At the r²SCAN+rVV10 level, CsBaBiCl6 [P-31c] shows a size of the Ba NMR quadrupolar coupling C$_Q$ of 34.2 MHz, a highest-frequency Ba NQR line of 17.1 MHz, an EFG tensor eigenvalue V$_{zz}$ for Bi of 0.94 ×10²¹ V/m², a Bi quadrupolar asymmetry parameter η$_Q$ of 0.00, a size of the Bi NMR quadrupolar coupling C$_Q$ of 9.55 MHz and a highest-frequency Bi NQR line of 1.59 MHz. At the r2SCAN meta-GGA level, Zr$_3$CN$_2$ [No. 15] shows a second-order elastic constant C$_{44}$ of 188 GPa, a second-order elastic constant C$_{55}$ of 186 GPa, a second-order elastic constant C$_{66}$ of 171 GPa, a second-order elastic constant C$_{15}$ of -18.6 GPa, a second-order elastic constant C$_{25}$ of 23.8 GPa and a second-order elastic constant C$_{35}$ of 3.3 GPa. According to r2SCAN meta-GGA, NbYON$_2$ [No. 26] has a formation energy of -2.10 eV per atom. At the r2SCAN meta-GGA level, LiY3Rh2 [P-3m1] shows a mean net atomic charge of Li from Bader analysis of 0.81 e, a mean net atomic charge of Y from Bader analysis of 1.43 e and a mean net atomic charge of Rh from Bader analysis of -2.55 e.